Simulation summary

CsBe₂(BO₃)F₂ (R32, No. 155) by r2SCAN meta-GGA => ΔEf -3.04 eV per atom